Computed values

Within PBEsol, Ca2BiBr [R-3m] (remark: without LO-TO splitting) is found to have a top optical phonon of 196 cm⁻¹. Within r2SCAN, FeCuN [P4/nmm] (remark: doubtful; without LO-TO splitting) is found to have a top optical phonon of 537 cm⁻¹. Zr₂TaSiC₄ [P3m1, #156] (biaxial ε∥ = +3%, (112̄0) plane) was studied in MACE-MPA-0 (machine-learned potential) (remark: without LO-TO splitting), where its top optical phonon equals 620 cm⁻¹. Within HSE06, Pb2Cd2S3Te [Cm] (+1.6% uniaxial strain along [010], other dimensions held) (remark: without LO-TO splitting) is found to have a top optical phonon of 235 cm⁻¹. Within r2SCAN, Cs₂Al₂Sb₂S [C2/m, #12] (remark: without LO-TO splitting) is found to have a top optical phonon of 387 cm⁻¹. HfGeO4 [I41/a] (+2.4% uniaxial strain along [100], other dimensions held) was studied in PBEsol (remark: without LO-TO splitting), where its top optical phonon equals 745 cm⁻¹. Within HSEsol, BaIrSnO₆ [P312, #149] (remark: not the ground state; without LO-TO splitting) is found to have a top optical phonon of 746 cm⁻¹. KScTe₂ [P6₃/mmc, #194] was studied in PBEsol (remark: without LO-TO splitting), where its top optical phonon equals 247 cm⁻¹.